Within DFT-r2SCAN, monoclinic LaPdAuO$_{4}$ [C2/c, monoclinic] is found to have an enthalpy of formation of -1.7 eV atom⁻¹. trigonal LiMg$_{3}$Pd$_{2}$AgSn$_{3}$ [P3m1, trigonal] was studied in r²SCAN+rVV10, where its atomic volume equals 20 Å³ per atom. ScRh2In [P63/mmc] was studied in DFT-r2SCAN, where its modulus of rigidity equals 33 GPa and its tensile modulus equals 92 GPa. Within DFT-r2SCAN, a (22$\bar{4}$3)-oriented surface of C40 tantalum disilicide [P6$_{4}$22, hexagonal] is found to have a surface energy of 2.2 J/m^2. Within G₀W₀@r²SCAN, triclinic In$_{3}$Ge(PF$_{6}$)$_{3}$ClF [P1, triclinic] (gap: G0W0) is found to have a theoretical E$_{g}$^dir (G0W0, no excitonic effects) of 7.39 eV. monoclinic NaBa$_{2}$Cu$_{3}$S$_{5}$ [C2/m, monoclinic] was studied in DFT-r2SCAN, where its incompressibility equals 53 GPa. Within DFT-r2SCAN, Ba2CrOsO6 [Fm-3m] is found to have an enthalpy of formation of -2.4 eV atom⁻¹. orthorhombic Zn$_{2}$BeSi$_{3}$N$_{6}$ [Pna2$_{1}$, orthorhombic] was studied in DFT-HSE06, where its net magnetic moment μ equals 0.0 μB/atom.